Calculated properties

When the B-O pair (B_Si–O_C) in 4H-SiC (4H polytype, charge 0, Cs symmetry, atom: the defect's B, with 3 C as neighbours) is calculated with r²SCAN, the Einstein frequency along the stiffest axis (all other atoms fixed) is 737 cm⁻¹, the ν̃_E (intermediate-stiffness axis, all other atoms fixed) is 728 cm⁻¹ and the lowest principal Einstein frequency of the atom with the rest of the lattice held fixed is 473 cm⁻¹.
We ran r²SCAN on the Mg-H pair (Mg_C–H_i) in cubic diamond (C) (charge -1, Cs symmetry, atom: the defect's Mg, with 1 H and 10 C as neighbours) (remark: may depend on the cell's size and k-points) and found that its Einstein frequency along the stiffest axis (all other atoms fixed) is 748 cm⁻¹, its ν̃_E (intermediate-stiffness axis, all other atoms fixed) is 703 cm⁻¹ and its lowest principal Einstein frequency of the atom with the rest of the lattice held fixed is 436 cm⁻¹.
When the F-Zn pair (F_N–Zn_Ga) in GaN (charge +1, Cs symmetry, atom: the defect's F, with 3 Ga and 1 Zn as neighbours) is calculated with HSE06 at r2SCAN's lattice, the Einstein frequency along the stiffest axis (all other atoms fixed) is 261 cm⁻¹.
When the Mg-Si pair (Mg_Ga–Si_Ga) in GaAs (charge 0, Cs symmetry, atom: the defect's Mg, with 4 As as neighbours) is calculated with r²SCAN, the Einstein frequency along the stiffest axis (all other atoms fixed) is 303 cm⁻¹, the ν̃_E (intermediate-stiffness axis, all other atoms fixed) is 298 cm⁻¹ and the lowest principal Einstein frequency of the atom with the rest of the lattice held fixed is 285 cm⁻¹.
We ran r²SCAN on the C-O pair (C_N–O_N) in AlN (charge 0, Cs symmetry, atom: the defect's O, with 4 Al as neighbours) and found that its Einstein frequency along the stiffest axis (all other atoms fixed) is 487 cm⁻¹, its ν̃_E (intermediate-stiffness axis, all other atoms fixed) is 481 cm⁻¹ and its lowest principal Einstein frequency of the atom with the rest of the lattice held fixed is 435 cm⁻¹.
We ran r²SCAN on N on O's site next to Si on La's site in hexagonal La2O3 [P-3m1] (charge -2, at a 6-fold site of O, C1 but nearly Cs symmetry, atom: the defect's N, with 1 Si, 5 La and 4 O as neighbours) and found that its Einstein frequency along the stiffest axis (all other atoms fixed) is 586 cm⁻¹, its ν̃_E (intermediate-stiffness axis, all other atoms fixed) is 385 cm⁻¹ and its lowest principal Einstein frequency of the atom with the rest of the lattice held fixed is 377 cm⁻¹.
We ran r²SCAN on the Ge-N pair (Ge_Y–N_O) in cubic Y2O3 (charge +1, C1 symmetry, atom: the defect's N, with 1 Ge, 3 Y and 5 O as neighbours) and found that its Einstein frequency along the stiffest axis (all other atoms fixed) is 609 cm⁻¹, its ν̃_E (intermediate-stiffness axis, all other atoms fixed) is 323 cm⁻¹ and its lowest principal Einstein frequency of the atom with the rest of the lattice held fixed is 311 cm⁻¹.
We ran r²SCAN on the H-H pair (H_i–H_i) in zircon-type ZrSiO4 (charge 0, C2 symmetry, atom: one of the defect's two H, with 1 H and 1 Zr as neighbours) and found that its Einstein frequency along the stiffest axis (all other atoms fixed) is 3171 cm⁻¹, its ν̃_E (intermediate-stiffness axis, all other atoms fixed) is 997 cm⁻¹ and its lowest principal Einstein frequency of the atom with the rest of the lattice held fixed is 789 cm⁻¹.
When the N-vacancy pair (N_O–V_Al) in corundum (Al2O3) (charge -3, C1 symmetry, atom: the defect's N, with 3 Al as neighbours) is calculated with r²SCAN, the Einstein frequency along the stiffest axis (all other atoms fixed) is 829 cm⁻¹, the ν̃_E (intermediate-stiffness axis, all other atoms fixed) is 662 cm⁻¹ and the lowest principal Einstein frequency of the atom with the rest of the lattice held fixed is 433 cm⁻¹.
When the Al-Zr pair (Al_Sc–Zr_Sc) in cubic Sc2O3 (charge -1, C1 symmetry, atom: the defect's Al, with 6 O as neighbours) is calculated with PBEsol at r2SCAN's lattice, the Einstein frequency along the stiffest axis (all other atoms fixed, 80-site supercell, single k-point) is 419 cm⁻¹.
When Mg on In's site next to Si on In's site in bixbyite In2O3 [Ia-3] (charge 0, C1 symmetry, atom: the defect's Mg, with 5 O as neighbours) is calculated with r²SCAN (remark: the structure may be metastable in r2SCAN; further local modes may be missing), the Einstein frequency along the stiffest axis (all other atoms fixed) is 339 cm⁻¹, the ν̃_E (intermediate-stiffness axis, all other atoms fixed) is 298 cm⁻¹ and the lowest principal Einstein frequency of the atom with the rest of the lattice held fixed is 254 cm⁻¹.
We ran r²SCAN on Si on Hf's site next to interstitial O in HfO2 [Pca21] (charge -2, at a 3-fold site of O, C1 symmetry, atom: the defect's Si, with 4 O as neighbours) and found that its Einstein frequency along the stiffest axis (all other atoms fixed) is 586 cm⁻¹, its ν̃_E (intermediate-stiffness axis, all other atoms fixed) is 582 cm⁻¹ and its lowest principal Einstein frequency of the atom with the rest of the lattice held fixed is 542 cm⁻¹.